Calculated properties

[DFT-PBEsol] MoHfN2 (P-6m2), biaxial ε_∥ = +1.5%, (11-20) plane: density of states within about 0.2 eV of the Fermi level = 0.601 states/eV per atom, energy relative to the unstrained cell = 7.109 meV/atom, mean in-plane stress, positive in tension = 7.461 GPa
[DFT-PBE] NaSmS2 (P4/mmm), -0.8% biaxial strain in the (001) plane: density of states within about 0.2 eV of the Fermi level = 1.640 states/eV per atom, mean Fermi velocity = 0.805 10⁵ m/s, spin polarisation near the Fermi level = 99.49 %, largest spin moment on one atom = 5.165 μB, energy relative to the unstrained cell = 1.436 meV/atom, mean in-plane stress, positive in tension = -1.063 GPa
[r2SCAN+rVV10] rutile-type PdF2: density of states within about 0.2 eV of the Fermi level = 0.828 states/eV per atom
[DFT-PBE] antiperovskite Fe3RhN (Pm-3m), +1% biaxial strain in the (001) plane (remark: doubtful): density of states within about 0.2 eV of the Fermi level = 0.788 states/eV per atom, spin polarisation near the Fermi level = -55.77 %
[PBE+D3(BJ)] TiSeTe (P3m1): density of states within about 0.2 eV of the Fermi level = 0.417 states/eV per atom, mean Fermi velocity = 3.855 10⁵ m/s, shear modulus (Hill average) = 26.62 GPa, Young's modulus (Hill average) = 65.03 GPa, elastic constant C11 = 95.95 GPa, elastic constant C12 = 24.48 GPa
[revPBE] Pt2Si3 (P63/mmc), biaxial ε_∥ = -2.25%, (0001) plane: density of states within about 0.2 eV of the Fermi level = 0.306 states/eV per atom, energy relative to the unstrained cell = 16.39 meV/atom, mean in-plane stress, positive in tension = -7.231 GPa
[DFT-PBEsol] PbGeCSi (Pm), biaxial ε_∥ = +1.5%, (001) plane (remark: doubtful): density of states within about 0.2 eV of the Fermi level = 0.226 states/eV per atom
[DFT-PBEsol] MnS, 2D sheet: density of states within about 0.2 eV of the Fermi level = 0.704 states/eV per atom, spin polarisation near the Fermi level = -22.07 %, largest spin moment on one atom = 1.175 μB
[DFT (LDA)] NbTa3CN3 (Cm): density of states within about 0.2 eV of the Fermi level = 0.332 states/eV per atom
[BLYP+U] cubic ReO3 (Pm-3m) (remark: doubtful): density of states within about 0.2 eV of the Fermi level = 0.243 states/eV per atom
[DFT (LDA)] AuSe (Fm-3m): density of states within about 0.2 eV of the Fermi level = 0.471 states/eV per atom
[DFT-PBE] TiIr2Al (P4/mmm): density of states within about 0.2 eV of the Fermi level = 0.400 states/eV per atom, mean Fermi velocity = 4.967 10⁵ m/s, shear modulus (Hill average) = 106.5 GPa, Young's modulus (Hill average) = 276.7 GPa, elastic constant C11 = 350.7 GPa, elastic constant C12 = 180.2 GPa
[vdW-DF-cx] cubic perovskite NbBaO3 (Pm-3m): density of states within about 0.2 eV of the Fermi level = 0.252 states/eV per atom, shear modulus (Hill average) = 93.92 GPa, Young's modulus (Hill average) = 240.7 GPa, elastic constant C11 = 350.6 GPa, elastic constant C12 = 99.94 GPa, elastic constant C44 = 77.33 GPa
[DFT-PBEsol] ordered Ta1.5Nb1.5Sn (Pmm2), [100] axis strained uniaxially by +1%: density of states within about 0.2 eV of the Fermi level = 1.200 states/eV per atom, energy relative to the unstrained cell = 1.388 meV/atom, uniaxial stress, positive in tension = 2.092 GPa
[TPSS] B2 W0.5Mo0.5 (Pm-3m): density of states within about 0.2 eV of the Fermi level = 0.519 states/eV per atom, mean Fermi velocity = 6.290 10⁵ m/s
[LDA (VWN)] HfW3Si5 (Cm): density of states within about 0.2 eV of the Fermi level = 0.377 states/eV per atom
[AM05] ZrTiGe2 (Amm2), +2% biaxial strain in the (001) plane, other dimensions held: density of states within about 0.2 eV of the Fermi level = 0.460 states/eV per atom
[DFT-PBE] PtSi (P63/mmc), at 12 gigapascals: density of states within about 0.2 eV of the Fermi level = 0.347 states/eV per atom, mean Fermi velocity = 8.895 10⁵ m/s, enthalpy relative to the Pnma structure = 149.4 meV/atom
[DFT-PBE] PbFe2SnO6 (P4/mmm) (remark: doubtful): density of states within about 0.2 eV of the Fermi level = 0.379 states/eV per atom
[DFT-PBEsol] Sr2TiBiO6 (P4/mmm), on the lattice of Sr2TiNbO6: density of states within about 0.2 eV of the Fermi level = 0.080 states/eV per atom
[DFT-PBE] ordered CdS0.5Se0.5 (P4/mmm) (remark: doubtful): density of states within about 0.2 eV of the Fermi level = 0.101 states/eV per atom
[DFT-r2SCAN] TlLaMg (P-62m) (remark: doubtful): density of states within about 0.2 eV of the Fermi level = 0.162 states/eV per atom
[RPBE] ZrTi3CrN5 (I4mm): density of states within about 0.2 eV of the Fermi level = 0.386 states/eV per atom, spin polarisation near the Fermi level = -7.33 %, largest spin moment on one atom = 2.604 μB
[DFT-PBE] cubic perovskite RuSrO3 (remark: doubtful): density of states within about 0.2 eV of the Fermi level = 0.505 states/eV per atom